compound & space group & system & functional & remark & result \\
\hline
tetragonal Ga$_3$Co$_4$Mo & P4/mmm & - & DFT-r2SCAN & - & min. optical phonon freq. at Γ (imag. as negative) 98.45 cm-1 \\
tetragonal Bi$_2$NiRuTi$_2$ & I-42d & +0.8% biaxial strain in the (001) plane & PBE0-1/3 & - & computed E$_g$^dir 1.780 eV \\
Sn4CSi3 & Amm2 & - & DFT-PBEsol & - & average DOS within approximately ±0.2 eV of the Fermi level 0.113 states/eV per atom \\
orthorhombic W$_3$NbC$_4$ & Fmm2 & - & DFT-r2SCAN & - & lattice parameter a 5.699 Å; lattice constant b 5.890 Å; lattice parameter c 10.18 Å; calculated density 13.46 g/cm3; average nearest-neighbor distance ⟨d$_{NN}$⟩ 2.188 Å \\
Ga6AlPSb6 & Imm2 & -3% biaxial strain in the (001) plane & r2SCAN+rVV10 & - & computed bandgap 0.49 eV \\
trigonal Sn$_4$CuNi$_2$Co & P3m1 & +3.38% shear strain between [0001] and [11-20] & DFT-r2SCAN & - & average DOS within approximately ±0.2 eV of the Fermi level 0.553 states/eV per atom; strain-induced change in total energy 4.500 meV per atom; shearing stress (τ) 2.466 GPa \\
tetragonal GaAlMn$_2$ & P4/mmm & - & v2-sregTM & - & computed bandgap 0.00 eV \\
tetragonal Cd$_2$CuIr$_4$Mn & P4/mmm & - & DFT-PBEsol & doubtful: it relaxed to a cell whose proportions differ from the given one's by over 8% & average DOS within approximately ±0.4 eV of the Fermi level 1.050 states/eV per atom; maximum spin magnetic moment on a single atom 2.829 μB \\
cubic AlW$_2$Ta & Fm-3m & - & DFT-r2SCAN & - & average DOS within approximately ±0.2 eV of the Fermi level 0.922 states/eV per atom; average v$_F$ 4.288 10⁵ m/s \\
tetragonal PbInPt & P4/nmm & - & DFT-HSE06 & - & heat of formation -0.46 eV per atom \\
hexagonal Cr$_2$ScB$_6$ & P6/mmm & - & DFT-r2SCAN & - & heat of formation -0.54 eV per atom \\
orthorhombic PbCsI$_2$Br & Pmmm & - & PBEsol+D3(BJ) & - & heat of formation -1.38 eV per atom \\
monoclinic ZnSn$_2$PbSe$_4$ & P2/m & - & DFT-HSE06 & doubtful: it includes the strain energy of another functional's geometry & heat of formation -0.42 eV per atom \\
cubic Ru$_7$Ni & Fm-3m & - & WC & - & average DOS within approximately ±0.2 eV of the Fermi level 0.934 states/eV per atom \\
orthorhombic MgHg$_4$Se$_4$Te & Imm2 & - & PET-OMat-S+D3(BJ) (machine-learned potential) & - & bulk modulus B 45 GPa \\
tetragonal ZnHfMg & P4/nmm & - & DFT-HSE06 & - & heat of formation -0.10 eV per atom \\